| crystal | space group | case | functional | remark | result |
|---|---|---|---|---|---|
| lithium hexatitanate | #12 | V_{O} center, 4i site, fractional coordinates 0.16, 0, 0.9, growth regime where this defect forms most readily | r²SCAN with HSE06 band edges | further charges may be stable | formation energy with the Fermi level at midgap -0.89 eV |
| Ta2MnZn2O8 | #15 | (100) facet, terminated by Zn over O | r²SCAN+U | - | outward relaxation of surface Zn atoms relative to the slab center -0.51 angstrom |
| 2H-tungsten(IV) selenide | #194 | P_{i} center | DD-RSH-CAM | - | transition level ε(-/0) measured from the VBM 0.45 eV; transition level ε(-/0) measured down from the CBM 1.07 eV |
| K2Mg2AsP | P4mm | C on P's site | HSE | - | transition level ε(0/+) measured from the VBM 0.21 eV; transition level ε(0/+) measured down from the CBM 2.06 eV; transition level ε(-/0) measured from the VBM 1.20 eV; transition level ε(-/0) measured down from the CBM 1.07 eV |
| hexagonal perovskite MgBa3Sb2O9 | - | Li_{Mg} center, in the growth environment that most promotes this defect | r²SCAN with HSE06 band edges | further charges may be stable | formation energy with the Fermi level at midgap -0.02 eV |
| ferroelectric orthorhombic zirconium(IV) oxide | - | Na_{i} center | r²SCAN with HSE06 band edges | further charges may be stable | free-to-bound emission linewidth at 300 K (hole capture in charge state 0) 0.63 eV |
| SnMgAg2S4 | #82 | H_{i} center | r²SCAN with HSE06 band edges | further charges may be stable | transition level ε(-/+) measured from the VBM 1.53 eV; transition level ε(-/+) measured down from the CBM 0.39 eV |
| Cu2Cd0.6Zn0.4GeTe4 | I-42m | random alloy | r²SCAN+rVV10 | - | mixing enthalpy 1.1 meV atom⁻¹; interaction parameter Ω 0.038 eV per shared site; crystal density 6.04 g/cc; deviation from Vegard's law, (V − V_Vegard)/V_Vegard 0.0 % |
| NbAg3Se2S2 | #35 | W_{Nb} center, in the growth environment that most promotes this defect | r²SCAN+rVV10 with HSE06 band edges | - | formation energy with the Fermi level at midgap 1.88 eV |
| ordered Sr0.5Ca0.5TiO3 | #26 | (100) facet, terminated by CaO over O, from the bulk band edges | r²SCAN | - | conduction band minimum below the vacuum level 1.68 eV |
| Cu2HgSiS4 | Pmn21 | Hg vacancy, in the growth that favours it most | r²SCAN with HSE06 band edges | further charges may be stable | defect formation energy of the -2 charge state for E_F at the valence band edge 2.46 eV |
| Pt5Pu | #191 | (0001) facet, terminated by 3 Pt over PuPt2 | r²SCAN | - | work function φ 5.50 eV |
| CaSiP2O8 | #12 | (001) facet, terminated by half a plane of Ca over O, from the bulk band edges | r²SCAN | - | ionization potential 5.08 eV |
| diamond cubic Si | Fd-3m | interstitial Ta | r²SCAN with HSE06 band edges | - | E_ZPL (hole capture, initial charge 0) 0.63 eV; relaxation energy for hole capture in charge state 0 0.12 eV; average phonon energy for hole capture in charge state 0 32 meV; Huang–Rhys factor (lower bound) for hole capture in the 0 charge state 3.8; classical barrier for nonradiative hole capture in charge state 0 0.54 eV; emission maximum assuming radiative hole capture by a center of charge 0 0.51 eV |
| AuLa4O4I3 | #38 | - | r²SCAN+rVV10 | - | minimum lanthanum–oxygen bond distance d_min 2.37 angstrom; minimum lanthanum–gold bond distance d_min 3.34 angstrom; minimum lanthanum–iodine bond distance d_min 3.44 angstrom |
| Bi2W2O9 | Pbcn | Cl on O's site, site 8d at 0.09 0.47 0.99, in the growth that favours it most | r²SCAN with HSE06 band edges | - | formation energy with the Fermi level at midgap 1.15 eV |